Q: What does LC-ωPBE-D3(BJ)/SMD//B3LYP-D4 give for the aqueous Ga(OH)2(H2O)-AsH2 + OH⁻ reaction (Ga–As cleavage, GaAs cluster model) (2 further explicit waters, etchant at 1 mol/L, an alternative to the lowest path found, hydrolysis) (remark: this method missed its lab check; the metal has fewer neighbors than in many solids, so may react far more easily than its film; the metal may hold too few waters; ωB97M-V's barriers on metals are below measured ones)?
A: The activation free energy at 25 °C (largest rise from the reactants or any earlier minimum) is 103.9 kJ/mol.

Q: What does PBE0-D3(BJ)/SMD//B3LYP-D4 give for the aqueous cleavage of the Ga-N bond of GaCl2(H2O)-NH2 (a cluster model of GaN) by HF (3 further explicit waters, etchant at 1 mol/L, a path on which the metal first binds the new group) (remark: this method missed its lab check; the metal has fewer neighbors than in many solids, so may react far more easily than its film; the metal may hold too few waters; ωB97M-V's barriers on metals are below measured ones)?
A: The activation free energy at 25 °C (largest rise from the reactants or any earlier minimum) is 49.4 kJ/mol and the log₁₀(k_TST/s⁻¹) per bond (25 °C, [etchant] = 1 M) is 4.1.

Q: What does LC-ωPBE-D3(BJ)/SMD//B3LYP-D4 give for NH3-mediated hydrolytic cleavage of the Si–F bond of Si(OH)3-F in water (plus 3 explicit H2O, etchant conc. 1 M, proceeding associatively on a path other than the lowest found) (remark: this method missed its lab check)?
A: The activation free energy at 25 °C (largest rise from the reactants or any earlier minimum) is 39.8 kJ/mol.

Task: estimate the ωB97M-V/SMD//B3LYP-D4 result for acid-assisted (H3O⁺) Si–N bond breaking by H2O at Si(OH)2-NH in the Si3N4 model ring Si(OH)2NH(SiH2NH) in aqueous medium (microsolvated by 3 extra waters, 1 mol/L etchant, associative route) (remark: this method missed its lab check; ωB97M-V's Si-N barriers are far below those from measured etch rates).
Answer: activation free energy at 25 °C (largest rise from the reactants or any earlier minimum) 5.6 kJ/mol and log₁₀(k_TST/s⁻¹) per bond (25 °C, [etchant] = 1 M) 11.8

Q: What does r2SCAN-D4/SMD//B3LYP-D4 give for the aqueous Sn(OH)2F-OSn(OH)3 + HF reaction (Sn–O cleavage, SnO2 cluster model) (1 M etchant, 3 more waters treated explicitly, bond from the metal to the incoming group forms first) (remark: this method missed its lab check; rough, as its top isn't a saddle; the metal has fewer neighbors than in many solids, so may react far more easily than its film; the metal may hold too few waters; ωB97M-V's barriers on metals are below measured ones; forms with a further bridge, which can be much lower, were left out)?
A: The activation free energy at 25 °C (largest rise from the reactants or any earlier minimum) is 55.9 kJ/mol and the log₁₀(k_TST/s⁻¹) per bond (25 °C, [etchant] = 1 M) is 3.0.

Task: estimate the DLPNO-CCSD(T)/CBS//B3LYP-D4 plus ωB97M-V/SMD solvation result for the aqueous-phase reaction of OH⁻ with Si(OH)3-SiH3 (Si cluster model) that breaks the Si-Si bond (no further explicit waters, etchant at 1 mol/L, associative path) (remark: this method missed its lab check; with so few waters the separated reactants lie too high, so the etchant seems too reactive).
Answer: activation free energy at 25 °C (largest rise from the reactants or any earlier minimum) 57.6 kJ/mol and log₁₀(k_TST/s⁻¹) per bond (25 °C, [etchant] = 1 M) 2.7

Task: estimate the ωB97M-V/C-PCM//B3LYP-D4 result for Ge–Si bond cleavage in Ge(OH)2F-SiH3 (a cluster model of SiGe) by F⁻ in aqueous solution (microsolvated by 3 extra waters, 1 mol/L etchant, associative route) (remark: this method missed its lab check; B3LYP-D4 and ωB97M-V disagree, so the saddle may be misplaced; ωB97M-V's barriers for Ge and SiGe are far above those from measured etch rates).
Answer: activation free energy at 25 °C (largest rise from the reactants or any earlier minimum) 149.4 kJ/mol and log₁₀(k_TST/s⁻¹) per bond (25 °C, [etchant] = 1 M) -13.4

Q: What does ωB97M-V/C-PCM//B3LYP-D4 give for the aqueous reaction of water with the ZrO2 model cluster Zr(OH)3-OZr(OH)3 that breaks the Zr–O bond (hydrolysis pathway, in pure water, 3 extra water molecules treated explicitly) (remark: this method missed its lab check; the metal has fewer neighbors than in many solids, so may react far more easily than its film; the metal may hold too few waters; ωB97M-V's barriers on metals are below measured ones; forms with a further bridge, which can be much lower, were left out)?
A: The activation free energy at 25 °C (largest rise from the reactants or any earlier minimum) is 67.6 kJ/mol and the log10 of the reaction rate per bond in 1/s from the Eyring equation for pure water at 25 °C is 1.0.

Task: estimate the ωB97M-V/C-PCM//B3LYP-D4 result for the aqueous GeF3-SiH3 + OH⁻ reaction (Ge–Si cleavage, SiGe cluster model) (microsolvated by 3 extra waters, 1 mol/L etchant, associative route) (remark: this method missed its lab check; ωB97M-V's barriers for Ge and SiGe are far above those from measured etch rates).
Answer: activation free energy at 25 °C (largest rise from the reactants or any earlier minimum) 148.5 kJ/mol and log₁₀(k_TST/s⁻¹) per bond (25 °C, [etchant] = 1 M) -13.2

Q: What does PBE0-D3(BJ)/SMD//B3LYP-D4 give for nucleophilic cleavage of the Ge–H bond in GeH(GeH3)F–H (a cluster model for Ge) by the F⁻ anion in aqueous media (microsolvated by 3 extra waters, 1 mol/L etchant, associative route) (remark: this method missed its lab check; a lower path may exist; ωB97M-V's barriers for Ge and SiGe are far above those from measured etch rates)?
A: The activation free energy at 25 °C (largest rise from the reactants or any earlier minimum) is 154.8 kJ/mol and the log₁₀(k_TST/s⁻¹) per bond (25 °C, [etchant] = 1 M) is -14.3.

Task: estimate the DLPNO-CCSD(T)/CBS//B3LYP-D4 plus ωB97M-V/SMD solvation result for the reaction in which the F⁻ anion, accompanied by the NH4⁺ cation, splits the Si–C bond of SiF3–CH3 (a cluster model of a low-dielectric-constant organosilicate) in water (microsolvated by 3 additional H2O, c(preassociated etchant) = 1 mol/L, competing associative path, not the lowest path found) (remark: this method missed its lab check).
Answer: activation free energy at 25 °C (largest rise from the reactants or any earlier minimum) 138.8 kJ/mol

Task: estimate the ωB97M-V/C-PCM//B3LYP-D4 result for the Si etch reaction in which OH⁻(aq) accompanied by N(CH3)4⁺(aq) cleaves the Si-Si bond of the model cluster Si(OH)3-SiH3 (associative reaction path, 1 M etchant as a preformed complex, 3 added explicit waters) (remark: this method missed its lab check).
Answer: activation free energy at 25 °C (largest rise from the reactants or any earlier minimum) 54.0 kJ/mol and log10(k_Eyring/s⁻¹) per bond at 25 °C with 1 mol/L pre-associated etchant 3.3

Q: What does ωB97M-V/SMD//B3LYP-D4 give for the aqueous cleavage of the Ge-H bond of Ge(SiH3)3-H (a cluster model of SiGe) by HF (3 further explicit waters, etchant at 1 mol/L, direct path with no adduct) (remark: this method missed its lab check; ωB97M-V's barriers for Ge and SiGe are far above those from measured etch rates)?
A: The activation free energy at 25 °C (largest rise from the reactants or any earlier minimum) is 149.2 kJ/mol, the log₁₀(k_TST/s⁻¹) per bond (25 °C, [etchant] = 1 M) is -13.3 and the log_10 of the per-bond second-order Eyring rate constant (M⁻¹ s⁻¹) at 25 °C in the dilute limit is -13.3.

Q: What does PBE0-D3(BJ)/SMD//B3LYP-D4 give for the aqueous cleavage of the Si-N bond of Si(NH2)2F-NHSiH3 (a cluster model of silicon nitride) by F⁻ (2 further explicit waters, etchant at 1 mol/L, a second alternative to the lowest path found, associative path) (remark: this method missed its lab check; ωB97M-V's Si-N barriers are far below those from measured etch rates)?
A: The activation free energy at 25 °C (largest rise from the reactants or any earlier minimum) is 77.7 kJ/mol.

Task: estimate the PBE0-D3(BJ)/SMD//B3LYP-D4 result for Si-H bond cleavage in Si(GeH3)(SiH3)2-H (SiGe cluster model) by aqueous HF2⁻ (3 extra explicit H2O, [etchant] = 1 M, direct route, no adduct) (remark: this method missed its lab check).
Answer: activation free energy at 25 °C (largest rise from the reactants or any earlier minimum) 92.0 kJ/mol and log₁₀(k_TST/s⁻¹) per bond (25 °C, [etchant] = 1 M) -3.3

Task: estimate the LC-ωPBE-D3(BJ)/SMD//B3LYP-D4 result for attack by HF2⁻(aq) on the SiON model cluster Si(OSiH3)2(NH2)-OSiH3 with rupture of the Si–O bond (microsolvated by 3 extra waters, 1 mol/L etchant, associative route) (remark: this method missed its lab check; probably overstates the barrier, as another protonated group would leave first).
Answer: activation free energy at 25 °C (largest rise from the reactants or any earlier minimum) 75.5 kJ/mol and log₁₀(k_TST/s⁻¹) per bond (25 °C, [etchant] = 1 M) -0.4